Computed values

V2Ni13 (P-1), (010) surface, 11.4 Å film
functional: DFT-HSE06
work function: 4.5 eV

Sr₃Ni₄Sb₄ (I4̄2m), neutral antimony-on-nickel antisite defect, 33-atom cell
functional: DFT-PBEsol
density of electronic states g(E) within roughly 0.4 eV on either side of the Fermi level: 0.631 states/eV per atom

Hf₂IrSi₂ (C2/m), bismuth at the silicon position, 1 in 12
functional: optB88-vdW
density of electronic states g(E) within roughly 0.4 eV on either side of the Fermi level: 0.369 states/eV per atom

TaTi₃C₄ (Cmmm)
functional: DFT-PBEsol
unit cell dimension a: 6.125 Å
b lattice parameter: 8.665 Å
lattice parameter c: 3.068 Å

PuOF (P4/nmm), (100) surface, 5.9 Å film
functional: DFT-HSE06
remark: doubtful
electron affinity χ: 1.2 eV

Rb2PdH4 (I4/mmm), (100) surface, 9.0 Å film
functional: GW (G0W0@r²SCAN)
calculated minimum vertical band gap: 5.178 eV

ScInCrF₆ (C2), (100) surface plane, 8.7 Å film
functional: DFT-PBEsol
electron affinity χ: 3.4 eV

MgZn2N2 (P-3m1), (11-20) surface, 6.6 Å film
functional: DFT-r2SCAN
calculated band gap: 1.0 eV

TiTaCo₂Ni₄ (Pmm2)
functional: MACE-MPA-0 (machine-learned potential)
atomic volume: 12 Å^3/atom

Y2ZrRh3 (P-3m1), (10-10) surface, 16.3 Å film
functional: DFT-HSE06
work function: 2.9 eV

Ti₆C₃SO (C2)
functional: SCAN+rVV10
density of electronic states g(E) within roughly 0.4 eV on either side of the Fermi level: 0.423 states/eV per atom

Sr₂AsI (R3̄m)
functional: PBEsol+D3
calculated band gap: 1.8 eV